When N₆Re₃Zn [P6₃/mcm] is calculated with r2SCAN, the net magnetic moment is 0.00 μB per atom. When CoFe₂Pd₂ [I4/mmm] is calculated with r2SCAN, the volume is 13.2 Å³ per atom. We ran HSE06+D3 on ClNbS [P-3m1] and found that its computed least direct gap is 1.22 eV and its density is 4.88 g/cm³. When N₄Re₂Zn [Pbcm] is calculated with r2SCAN, the computed least direct gap is 0.97 eV.